DFT results

| Formula | Symmetry | Case | Method | Remark | Result |
|---|---|---|---|---|---|
| CoAcO3 | #221 | spin-unpolarized | r2SCAN | - | density 9.62 g/cm³; cohesive energy 5.86 eV/atom; states at Fermi level 0.128 per eV per atom |
| 1-µm-thick AlAs layer doped at 1 × 10¹⁵ cm⁻³ | - | - | VASP (PBE) | an upper limit | log10 of the tunnelling current at breakdown -20 A/cm² |
| PdCdSb(110) | #216 | - | PBE | - | work function 4.49 eV |
| LaMgIrSn2 | #129 | - | r2SCAN | - | net magnetic moment 0.00 μB/atom |
| TiGeSi2O8 | P-4m2 | - | r2SCAN+rVV10, averaged at 300 K | - | mean hole mass 3.99 mₑ |
| La4NiN | #63 | - | r2SCAN | - | theoretical band gap 0.00 eV |
| GaP:Mg ([Mg] = 5×10¹⁶ cm⁻³, ε = +0.28%) | - | - | VASP (r2SCAN) | - | binding energy 48.0 meV; rms radius 2.41 nm; freeze-out temperature 146 K |
| Ba3Gd4O9 | #146 | - | r2SCAN | the magnetic order is undecided | largest atomic moment 6.83 μB; magnetisation 0.00 T; lead of parallel spins over the best other order -2 meV per magnetic atom |
| hydrogen in molybdenum with 1000 ppm of rhodium at 100°C | - | - | Our DFT code (LDA) | - | migration barrier 0.117 eV; trap's binding energy 0.271 eV; log10 of the apparent D in m²/s -9.609; log10 of the apparent Sieverts' constant in mol/(m³ Pa^½) -4.46 |
| K2Cu11S7 | #5 | - | r2SCAN | - | net magnetic moment 0.00 μB/atom |
| V3ReRu4Ge2 | #166 | - | r2SCAN | - | formation energy -0.39 eV/atom |
| H/Ge1Si2/H structure at 1.25E13 electrons/cm² | - | - | VASP (PBE, rigid bands) | - | Stark shift of the gap 90 meV; capacitance-equivalent thickness 1.71 nm |